First-principles data

second transition structure in the reaction where HCl cleaves the Si–N bond of Si(NH2)2(OH)–NHSiH3 (a molecular model of silicon nitride) in water, 3 further explicit waters, etchant at 1 mol/L, its parts already together, associative path; at this point: 3 H transfers by ωB97M-V/SMD//B3LYP-D4 → bond order (Wiberg) of the Si–N linkage to the departing fragment 0.59, net atomic charge of the silicon centre from intrinsic atomic orbitals 1.77 e, IAO charge on the leaving N -1.13 e
the intermediate in the aqueous cleavage of the Si-N bond of Si(CH3)3-NHSiH3 (a cluster model of SiCN) by HF2⁻, 3 further explicit waters, etchant at 1 mol/L, associative path; at this point: adduct by ωB97M-V/SMD//B3LYP-D4 → bond order (Wiberg) of the Si–N linkage to the departing fragment 0.30, net atomic charge of the silicon centre from intrinsic atomic orbitals 1.52 e, IAO charge on the leaving N -0.98 e, Wiberg bond order of the new Si–F bond 0.42
first intermediate in the aqueous cleavage of the Si-N bond of SiF-NH at a corner of the cage Si4(NH)6, whose other corners bear H (a cluster model of silicon nitride) by water, 3 further explicit waters, in pure water, associative path; at this point: adduct by ωB97M-V/SMD//B3LYP-D4 → bond order (Wiberg) of the Si–N linkage to the departing fragment 0.71, net atomic charge of the silicon centre from intrinsic atomic orbitals 1.81 e, IAO charge on the leaving N -1.18 e, Wiberg bond order of the new Si–O bond 0.72
fourth transition state in the aqueous cleavage of the Si-N bond of Si(NHSiH3)(NH2)2-NH2 (a cluster model of silicon nitride) by acid hydrolysis with H3O⁺, 3 further explicit waters, etchant at 1 mol/L, associative path; at this point: Si-N breaks by ωB97M-V/SMD//B3LYP-D4 → bond order (Wiberg) of the Si–N linkage to the departing fragment 0.10, net atomic charge of the silicon centre from intrinsic atomic orbitals 1.81 e, IAO charge on the leaving N -0.85 e
third transition state in the aqueous cleavage of the Si-N bond of Si(NH2)2-NH in the ring Si(NH2)2NH(SiH2NH)2 (a cluster model of silicon nitride) by OH⁻, 3 further explicit waters, etchant at 1 mol/L, associative path; at this point: H transfer by ωB97M-V/SMD//B3LYP-D4 → bond order (Wiberg) of the Si–N linkage to the departing fragment 0.51, net atomic charge of the silicon centre from intrinsic atomic orbitals 1.71 e, IAO charge on the leaving N -1.03 e
fourth transition state in the aqueous cleavage of the Si-N bond of SiH(NH2)2-NHSiH3 (a cluster model of hydrogen-rich nitride or polysilazane) by HF2⁻, 3 further explicit waters, etchant at 1 mol/L, associative path; at this point: Si-N breaks by ωB97M-V/SMD//B3LYP-D4 → bond order (Wiberg) of the Si–N linkage to the departing fragment 0.15, net atomic charge of the silicon centre from intrinsic atomic orbitals 1.60 e, IAO charge on the leaving N -0.98 e
sixth transition state in the aqueous cleavage of the Si-N bond of Si(NH2)2F-NH2 (a cluster model of silicon nitride) by acid hydrolysis with H3O⁺, 3 further explicit waters, etchant at 1 mol/L, associative path; at this point: Si-N breaks by ωB97M-V/SMD//B3LYP-D4 → bond order (Wiberg) of the Si–N linkage to the departing fragment 0.10, net atomic charge of the silicon centre from intrinsic atomic orbitals 1.89 e, IAO charge on the leaving N -0.85 e
first transition state in the aqueous cleavage of the Si-N bond of SiF3-NHSiH3 (a cluster model of silicon nitride) by HF2⁻ with NH4⁺, 3 further explicit waters, etchant at 1 mol/L, its parts already together, associative path; at this point: Si-F forms by ωB97M-V/SMD//B3LYP-D4 (remark: the vibrations don't confirm a saddle) → bond order (Wiberg) of the Si–N linkage to the departing fragment 0.86, net atomic charge of the silicon centre from intrinsic atomic orbitals 2.07 e, IAO charge on the leaving N -1.22 e